A hydroxyl's O at interstitial H (charge +1) in amorphous In-Ga-O with In:Ga = 2:1 was studied in r2SCAN with a full core hole (remark: such values missed their lab check; a learned potential made the glass; some sites include a lasting rearrangement of the glass), where its 11-site average of the K-shell photoabsorption threshold Eth of O in 3-fold In coordination (0.25 Mb crossing, 1 eV smearing, calibrated to the experimental ZnO peak position) equals 533.33 eV, its mean O K-edge leading-edge position at 0.25 Mb for the 3 sites with 1 In and 1 Ga in the first coordination shell (1 eV broadening, calibrated to the experimental ZnO peak position) equals 533.45 eV, its mean O K-edge leading-edge position at 0.25 Mb for the 7 sites with 1 In and 2 Ga in the first coordination shell (1 eV broadening, calibrated to the experimental ZnO peak position) equals 533.96 eV, its E_centroid (O K-edge XAS, 528–548 eV, 1 eV broadening, calibrated to expt. ZnO peak, avg. of 33 sites) equals 539.43 eV, its centroid energy Ec of the O K-edge X-ray absorption spectrum (integration window 528–548 eV, 1 eV broadening, measured ZnO peak as energy calibrant, smallest value for 33 sites) equals 538.80 eV and its highest O K-edge XAS centroid among 33 sites (528–548 eV window, 1 eV broadening, aligned to the experimental peak of ZnO) equals 540.15 eV.
A random O atom in amorphous In-Zn-O with In:Zn = 1:3 (pristine structure) was studied in LAK with a full core hole on r2SCAN geometries (remark: such values missed their lab check; a learned potential made the glass), where its mean of 56 site-resolved O K-edge NEXAFS onsets (threshold of 0.25 Mb, spectra broadened by 1 eV and calibrated to the experimental peak of ZnO) equals 531.80 eV, its lowest O K-edge XAS onset energy among 56 sites (at a cross section of 0.25 Mb, broadened by 1 eV, aligned to the experimental ZnO peak) equals 530.79 eV, its onset energy E_onset of the O K absorption edge at 0.25 Mb (largest of 56 site values, 1 eV broadening, calibrated against the measured ZnO peak) equals 532.62 eV, its standard deviation (1σ) of the O K-edge absorption onset over 56 sites equals 0.33 eV, its mean O K-edge leading-edge position at 0.25 Mb for the 13 sites with 2 In and 2 Zn in the first coordination shell (1 eV broadening, calibrated to the experimental ZnO peak position) equals 531.71 eV and its mean O K-edge leading-edge position at 0.25 Mb for the 4 sites with 3 In and 1 Zn in the first coordination shell (1 eV broadening, calibrated to the experimental ZnO peak position) equals 531.67 eV.
Within LAK with a full core hole on r2SCAN geometries, an O atom (neighbours Ga at 1.78 Å (which has 4 O), Ga at 1.80 Å (4 O); 3.77 Å from the defect) at an O vacancy (charge 0; the missing O was bonded to 1 In and 2 Ga; nearest metals Ga at 1.4 Å, Ga at 1.5 Å, In at 3.3 Å, In at 3.4 Å and Ga at 3.5 Å) in amorphous 1:2:1 indium-gallium-zinc oxide (1 eV broadening applied, energy calibrant: measured ZnO peak) (remark: such values missed their lab check; a learned potential made the glass; includes a lasting rearrangement of the glass) is found to have an O K-edge onset energy (σ = 0.25 Mb) of 531.64 eV, a spectral centroid Ec of the oxygen K-edge absorption in the range 528 to 548 eV of 538.57 eV, an energy position of peak 1 of 4 in the O K-edge X-ray absorption near-edge structure of 534.3 eV, a photon energy of O K-edge absorption peak 2 of 4 of 537.8 eV, an energy of the 3rd of 4 absorption maxima at the oxygen K edge of 544.4 eV and a X-ray absorption peak energy Ep (O K edge, 4th of 4 peaks) of 547.1 eV.
An O atom (neighbours Ga at 2.04 Å (which has 5 O), In at 2.21 Å (6 O), In at 2.27 Å (6 O), In at 2.29 Å (6 O)) in amorphous 2:1:2 indium-gallium-zinc oxide (defect-free, melt-quenched sample 7, broadened by 1 eV, energy scale aligned to the experimental peak of ZnO) was studied in r2SCAN with a full core hole (remark: such values missed their lab check; a learned potential made the glass), where its O K-edge onset energy (σ = 0.25 Mb) equals 531.54 eV, its spectral centroid Ec of the oxygen K-edge absorption in the range 528 to 548 eV equals 538.24 eV, its energy position of peak 1 of 2 in the O K-edge X-ray absorption near-edge structure equals 533.8 eV and its photon energy of O K-edge absorption peak 2 of 2 equals 538.5 eV.
Within LAK with a full core hole on r2SCAN geometries, an O atom (of a hydroxyl; neighbours Zn at 1.89 Å (which has 4 O), Zn at 1.94 Å (4 O), Zn at 2.05 Å (4 O); H at 1.060 Å; 1.06 Å from the defect) at interstitial H (charge +1; as a hydroxyl; nearest metals Zn at 2.4 Å, Zn at 2.4 Å, Zn at 2.5 Å, Zn at 2.6 Å and In at 2.6 Å) in amorphous In-Zn-O with In:Zn = 1:2 (1 eV broadening applied, energy calibrant: measured ZnO peak) (remark: such values missed their lab check; a learned potential made the glass) is found to have an O K-edge onset energy (σ = 0.25 Mb) of 533.41 eV, a spectral centroid Ec of the oxygen K-edge absorption in the range 528 to 548 eV of 539.95 eV, an energy position of peak 1 of 3 in the O K-edge X-ray absorption near-edge structure of 538.0 eV, a photon energy of O K-edge absorption peak 2 of 3 of 540.1 eV and an energy of the 3rd of 3 absorption maxima at the oxygen K edge of 546.7 eV.
An O atom (neighbours In at 2.10 Å (which has 6 O), Ga at 2.13 Å (5 O), In at 2.17 Å (6 O), In at 2.18 Å (5 O)) in amorphous 3:2:1 indium-gallium-zinc oxide (defect-free, melt-quenched sample 3, broadened by 1 eV, energy scale aligned to the experimental peak of ZnO) was studied in r2SCAN with a full core hole (remark: such values missed their lab check; a learned potential made the glass), where its O K-edge onset energy (σ = 0.25 Mb) equals 531.81 eV, its spectral centroid Ec of the oxygen K-edge absorption in the range 528 to 548 eV equals 538.20 eV, its energy position of peak 1 of 3 in the O K-edge X-ray absorption near-edge structure equals 533.5 eV, its photon energy of O K-edge absorption peak 2 of 3 equals 538.4 eV and its energy of the 3rd of 3 absorption maxima at the oxygen K edge equals 540.3 eV.
Within r2SCAN with a full core hole, an O atom (neighbours Zn at 2.01 Å (which has 4 O), Ga at 2.02 Å (3 O), In at 2.21 Å (5 O), In at 2.21 Å (4 O); 2.51 Å from the defect) at an O vacancy (charge 0; the missing O was bonded to 2 In and 1 Ga; nearest metals Ga at 1.4 Å, In at 1.7 Å, In at 2.3 Å, Ga at 3.3 Å and Zn at 3.8 Å) in amorphous InGaZnO4 of low density (4.75 g/cm³) (1 eV broadening, energy scale calibrated to ZnO's measured peak) (remark: such values missed their lab check; a learned potential made the glass) is found to have an O K-edge onset energy (σ = 0.25 Mb) of 531.19 eV, a spectral centroid Ec of the oxygen K-edge absorption in the range 528 to 548 eV of 538.22 eV, an energy position of peak 1 of 5 in the O K-edge X-ray absorption near-edge structure of 535.0 eV, a photon energy of O K-edge absorption peak 2 of 5 of 536.7 eV, an energy of the 3rd of 5 absorption maxima at the oxygen K edge of 539.6 eV and a X-ray absorption peak energy Ep (O K edge, 4th of 5 peaks) of 541.9 eV.
Within r2SCAN with a full core hole, an O atom (neighbours Ga at 1.83 Å (which has 4 O), Ga at 1.85 Å (4 O), Zn at 2.36 Å (5 O)) in amorphous 1:3:6 indium-gallium-zinc oxide (defect-free, melt-quenched sample 5, broadened by 1 eV, energy scale aligned to the experimental peak of ZnO) (remark: such values missed their lab check; a learned potential made the glass) is found to have an O K-edge onset energy (σ = 0.25 Mb) of 531.87 eV, a spectral centroid Ec of the oxygen K-edge absorption in the range 528 to 548 eV of 538.23 eV, an energy position of peak 1 of 3 in the O K-edge X-ray absorption near-edge structure of 534.4 eV, a photon energy of O K-edge absorption peak 2 of 3 of 541.4 eV and an energy of the 3rd of 3 absorption maxima at the oxygen K edge of 544.8 eV.
Within r2SCAN with half a core hole, an O atom (neighbours Ga at 1.83 Å (which has 4 O), Ga at 1.86 Å (5 O), Zn at 2.24 Å (4 O)) in amorphous 2:3:1 indium-gallium-zinc oxide (defect-free, melt-quenched sample 2, broadened by 1 eV, energy scale aligned to the experimental peak of ZnO) (remark: such values missed their lab check; a learned potential made the glass) is found to have an O K-edge onset energy (σ = 0.25 Mb) of 532.49 eV, a spectral centroid Ec of the oxygen K-edge absorption in the range 528 to 548 eV of 538.90 eV, an energy position of peak 1 of 2 in the O K-edge X-ray absorption near-edge structure of 534.3 eV and a photon energy of O K-edge absorption peak 2 of 2 of 537.2 eV.
Within r2SCAN with half a core hole, an O atom (neighbours Ga at 1.86 Å (which has 5 O), Ga at 1.89 Å (5 O), In at 2.11 Å (5 O)) in amorphous 1:4:1 indium-gallium-zinc oxide (defect-free, melt-quenched sample 7, broadened by 1 eV, energy scale aligned to the experimental peak of ZnO) (remark: such values missed their lab check; a learned potential made the glass) is found to have an O K-edge onset energy (σ = 0.25 Mb) of 531.99 eV, a spectral centroid Ec of the oxygen K-edge absorption in the range 528 to 548 eV of 539.11 eV, an energy position of peak 1 of 2 in the O K-edge X-ray absorption near-edge structure of 535.2 eV and a photon energy of O K-edge absorption peak 2 of 2 of 541.1 eV.
An O atom (neighbours Ga at 1.80 Å (which has 4 O), Zn at 1.92 Å (4 O), Zn at 1.93 Å (5 O)) in amorphous Ga-Zn oxide (Ga:Zn = 2:1) (defect-free, quenched sample 2, 1 eV broadening, energy scale calibrated to ZnO's measured peak) was studied in r2SCAN with a full core hole (remark: such values missed their lab check; a learned potential made the glass), where its O K-edge onset energy (σ = 0.25 Mb) equals 532.11 eV, its spectral centroid Ec of the oxygen K-edge absorption in the range 528 to 548 eV equals 538.57 eV, its energy position of peak 1 of 2 in the O K-edge X-ray absorption near-edge structure equals 538.1 eV and its photon energy of O K-edge absorption peak 2 of 2 equals 546.6 eV.
An O atom (neighbours Ga at 1.92 Å (which has 5 O), In at 2.13 Å (6 O), In at 2.14 Å (6 O), In at 2.38 Å (6 O)) in amorphous In-Ga oxide (In:Ga = 1:2) (defect-free, quenched sample 3, 1 eV broadening, energy scale calibrated to ZnO's measured peak) was studied in r2SCAN with a full core hole (remark: such values missed their lab check; a learned potential made the glass), where its O K-edge onset energy (σ = 0.25 Mb) equals 531.92 eV, its spectral centroid Ec of the oxygen K-edge absorption in the range 528 to 548 eV equals 538.69 eV, its energy position of peak 1 of 4 in the O K-edge X-ray absorption near-edge structure equals 533.8 eV, its photon energy of O K-edge absorption peak 2 of 4 equals 536.3 eV, its energy of the 3rd of 4 absorption maxima at the oxygen K edge equals 539.7 eV and its X-ray absorption peak energy Ep (O K edge, 4th of 4 peaks) equals 544.1 eV.
Within r2SCAN with half a core hole, an O atom (neighbours Ga at 1.85 Å (which has 4 O), Ga at 1.88 Å (5 O), Ga at 1.99 Å (5 O)) in amorphous 3:1:1 indium-gallium-zinc oxide (defect-free, melt-quenched sample 7, broadened by 1 eV, energy scale aligned to the experimental peak of ZnO) (remark: such values missed their lab check; a learned potential made the glass) is found to have an O K-edge onset energy (σ = 0.25 Mb) of 532.45 eV, a spectral centroid Ec of the oxygen K-edge absorption in the range 528 to 548 eV of 539.31 eV, an energy position of peak 1 of 2 in the O K-edge X-ray absorption near-edge structure of 535.2 eV and a photon energy of O K-edge absorption peak 2 of 2 of 540.9 eV.
The mean spectrum of 8 random O atoms in amorphous Ga-Zn-O with Ga:Zn = 5:1 (defect-free, melt-quenched sample 8, broadened by 1 eV, energy scale aligned to the experimental peak of ZnO) was studied in r2SCAN with half a core hole (remark: such values missed their lab check; a learned potential made the glass), where its O K-edge onset energy (σ = 0.25 Mb) equals 532.86 eV, its spectral centroid Ec of the oxygen K-edge absorption in the range 528 to 548 eV equals 539.29 eV and its energy of the sole O K-edge XANES peak equals 535.8 eV.
An O atom (of a hydroxyl; neighbours In at 2.07 Å (which has 5 O), In at 2.30 Å (6 O), In at 2.47 Å (6 O); H at 1.010 Å; 1.01 Å from the defect) at interstitial H (charge +1; as a hydroxyl; nearest metals In at 2.6 Å, Zn at 2.6 Å, In at 2.6 Å, In at 2.7 Å and In at 3.2 Å) in amorphous In-Zn oxide (In:Zn = 1:1) (1 eV broadening, energy scale calibrated to ZnO's measured peak) was studied in r2SCAN with half a core hole (remark: such values missed their lab check; a learned potential made the glass), where its O K-edge onset energy (σ = 0.25 Mb) equals 532.27 eV, its spectral centroid Ec of the oxygen K-edge absorption in the range 528 to 548 eV equals 540.11 eV, its energy position of peak 1 of 2 in the O K-edge X-ray absorption near-edge structure equals 535.4 eV and its photon energy of O K-edge absorption peak 2 of 2 equals 541.9 eV.
Within r2SCAN with half a core hole, an O atom (neighbours Ga at 1.85 Å (which has 4 O), Zn at 2.07 Å (5 O), Zn at 2.09 Å (4 O), Zn at 2.31 Å (5 O)) in amorphous Ga-Zn-O with Ga:Zn = 1:2 (defect-free, melt-quenched sample 3, broadened by 1 eV, energy scale aligned to the experimental peak of ZnO) (remark: such values missed their lab check; a learned potential made the glass) is found to have an O K-edge onset energy (σ = 0.25 Mb) of 531.89 eV, a spectral centroid Ec of the oxygen K-edge absorption in the range 528 to 548 eV of 538.53 eV, an energy position of peak 1 of 3 in the O K-edge X-ray absorption near-edge structure of 533.9 eV, a photon energy of O K-edge absorption peak 2 of 3 of 535.8 eV and an energy of the 3rd of 3 absorption maxima at the oxygen K edge of 541.6 eV.